Crystal  Symmetry  Case  expt.  Functional  Result
antifluorite potassium hexabromoosmate  -  -1% uniaxial strain along [111]  -  DFT-PBEsol  density of electronic states g(E) within roughly 0.2 eV on either side of the Fermi level 0.524 states/eV per atom; spin polarization near EF -95.47 %; maximum site-projected spin moment 1.284 μ_B; total energy per atom referenced to zero strain 0.291 meV/atom; uniaxial stress σ (positive in tension) -0.243 GPa
Hf2Ni2Au  P4/mbm  -1% biaxial strain in the (100) plane  -  SG4  density of electronic states g(E) within roughly 0.2 eV on either side of the Fermi level 0.516 states/eV per atom; total energy per atom referenced to zero strain 2.906 meV/atom; average in-plane stress (tensile positive) -3.019 GPa
SRO  Imma  -  SrRuO3 (perovskite, Pnma): ordered moment = 1.4 μB (for Ru, neutron diffraction)  DFT (r2SCAN)  density of electronic states g(E) within roughly 0.2 eV on either side of the Fermi level 0.243 states/eV per atom; spin polarization near EF -98.47 %; maximum site-projected spin moment 1.427 μ_B
CoAg  P3m1  -  -  TM  density of electronic states g(E) within roughly 0.2 eV on either side of the Fermi level 0.550 states/eV per atom; average vF 4.905 10⁵ m/s; spin polarization near EF -47.64 %; maximum site-projected spin moment 1.779 μ_B
Ti2AuAg  I4/mmm  -  -  SCAN  density of electronic states g(E) within roughly 0.2 eV on either side of the Fermi level 1.250 states/eV per atom; average vF 3.850 10⁵ m/s
Ir4AgCu  Amm2  -  -  vdW-DF2  density of electronic states g(E) within roughly 0.2 eV on either side of the Fermi level 1.245 states/eV per atom
IrCu7  P4/mmm  +1.8% shear strain between [100] and [001]  -  vdW-DF-C09  density of electronic states g(E) within roughly 0.2 eV on either side of the Fermi level 0.464 states/eV per atom
La2NAs  P4/nmm  -  -  WC  density of electronic states g(E) within roughly 0.2 eV on either side of the Fermi level 0.148 states/eV per atom
Ta2ZrTiSi4  Pm  -  -  MS2  density of electronic states g(E) within roughly 0.2 eV on either side of the Fermi level 0.469 states/eV per atom
Ca3ZnO  Pm-3m  -  -  DFT-PBEsol  density of electronic states g(E) within roughly 0.2 eV on either side of the Fermi level 0.667 states/eV per atom; GH 34.52 GPa; modulus of elasticity (Hill average) 84.53 GPa; second-order elastic constant C11 85.38 GPa; second-order elastic constant C12 34.00 GPa; second-order elastic constant C44 42.07 GPa
Re4Fe2CoNi3  P4mm  -  -  hybrid DFT (HSE06)  density of electronic states g(E) within roughly 0.2 eV on either side of the Fermi level 0.370 states/eV per atom; spin polarization near EF 15.11 %; maximum site-projected spin moment 2.946 μ_B
LaIr2SnSi  I4mm  on the lattice of LaIr2GeSi  -  LAK  density of electronic states g(E) within roughly 0.2 eV on either side of the Fermi level 0.305 states/eV per atom
BaMoSe3  P6_3/mmc  -  -  DFT (LDA)  density of electronic states g(E) within roughly 0.2 eV on either side of the Fermi level 0.451 states/eV per atom; spin polarization near EF 62.56 %; maximum site-projected spin moment 1.363 μ_B
Fe2Mn7  P-62m  -  -  DFT (r2SCAN)  density of electronic states g(E) within roughly 0.2 eV on either side of the Fermi level 1.260 states/eV per atom
WIr5  Amm2  -  -  DFT (r2SCAN)  density of electronic states g(E) within roughly 0.2 eV on either side of the Fermi level 0.765 states/eV per atom
body-centered tetragonal indium  -  +1% uniaxial strain along [001]  -  HSE12  density of electronic states g(E) within roughly 0.2 eV on either side of the Fermi level 0.347 states/eV per atom; average vF 18.90 10⁵ m/s
Ge3Pb4C3  R3m  -  -  BLYP  density of electronic states g(E) within roughly 0.2 eV on either side of the Fermi level 0.352 states/eV per atom
CeNiHg  P-62m  -  -  DFT (r2SCAN)  density of electronic states g(E) within roughly 0.2 eV on either side of the Fermi level 1.387 states/eV per atom
TiIrGe  P-6m2  -  -  hybrid DFT (HSE06)  density of electronic states g(E) within roughly 0.2 eV on either side of the Fermi level 0.493 states/eV per atom; average vF 5.688 10⁵ m/s; GH 88.17 GPa; modulus of elasticity (Hill average) 233.3 GPa; second-order elastic constant C11 405.1 GPa; second-order elastic constant C12 238.8 GPa
MgIr2Ge2  Pmmn  -  -  hybrid DFT (HSE06)  density of electronic states g(E) within roughly 0.2 eV on either side of the Fermi level 0.241 states/eV per atom
Pd2AuAgSn4  P-3m1  -  -  DFT (LDA)  density of electronic states g(E) within roughly 0.2 eV on either side of the Fermi level 0.378 states/eV per atom
Hf3Ta3Si4  Amm2  on the lattice of Ti3Ta3Si4  -  DFT (r2SCAN)  density of electronic states g(E) within roughly 0.2 eV on either side of the Fermi level 0.259 states/eV per atom
TaRh2  Immm  on the lattice of TaPd2  -  vdW-DF-cx  density of electronic states g(E) within roughly 0.2 eV on either side of the Fermi level 1.155 states/eV per atom; average vF 2.980 10⁵ m/s
La3AuN3  P4/mmm  +1.5% uniaxial strain along [100]  -  DFT-PBEsol  density of electronic states g(E) within roughly 0.2 eV on either side of the Fermi level 0.266 states/eV per atom; total energy per atom referenced to zero strain 1.921 meV/atom; uniaxial stress σ (positive in tension) 2.305 GPa
TmInTe2  R-3m  -  -  hybrid DFT (HSE06)  density of electronic states g(E) within roughly 0.2 eV on either side of the Fermi level 1.028 states/eV per atom; spin polarization near EF -65.66 %; maximum site-projected spin moment 1.246 μ_B
EuLaPd2As2  P-3m1  -  -  DFT (LDA)  density of electronic states g(E) within roughly 0.2 eV on either side of the Fermi level 1.621 states/eV per atom; spin polarization near EF 84.55 %; maximum site-projected spin moment 6.581 μ_B
SrHgAs  P-6m2  -  -  DFT (LDA)  density of electronic states g(E) within roughly 0.2 eV on either side of the Fermi level 0.651 states/eV per atom; average vF 4.766 10⁵ m/s
WTaCo3Ir  R3m  -  -  mBEEF  density of electronic states g(E) within roughly 0.2 eV on either side of the Fermi level 1.097 states/eV per atom
Ti2Ta2Nb2C3  C2/m  +1.5% biaxial strain in the (001) plane, other dimensions held  -  DFT-PBEsol  density of electronic states g(E) within roughly 0.2 eV on either side of the Fermi level 0.505 states/eV per atom; total energy per atom referenced to zero strain 9.642 meV/atom; average in-plane stress (tensile positive) 7.503 GPa
Cu2Ag  C2/m  -  -  TM  density of electronic states g(E) within roughly 0.2 eV on either side of the Fermi level 0.298 states/eV per atom
Co2Pt5Ni3  C2/m  +0.8% biaxial strain in the (001) plane  -  DFT (r2SCAN)  density of electronic states g(E) within roughly 0.2 eV on either side of the Fermi level 0.860 states/eV per atom; spin polarization near EF -62.16 %; maximum site-projected spin moment 2.171 μ_B
PbCdSTe  I-4m2  -  -  DFT-PBEsol  density of electronic states g(E) within roughly 0.2 eV on either side of the Fermi level 0.107 states/eV per atom